First-principles data

[RPBE] AgIn4Ni (P4/nbm), slab: large (remark: +1.42 eV on another face): relative adsorption energy Ead(H) − Ead(CO) at the RPBE level = 1.09 eV
[RPBE] Ni2Sb2Sm (P4/nmm) (remark: +1.15 eV on another face): relative adsorption energy Ead(H) − Ead(CO) at the RPBE level = 0.92 eV
[RPBE] B2 LiMg (Pm-3m) (remark: +0.12 eV on another face): relative adsorption energy Ead(H) − Ead(CO) at the RPBE level = 0.41 eV
[RPBE] Ni2ThZn9 (I41/amd): relative adsorption energy Ead(H) − Ead(CO) at the RPBE level = 0.88 eV
[RPBE] La3P4Pd4 (Immm): relative adsorption energy Ead(H) − Ead(CO) at the RPBE level = 0.48 eV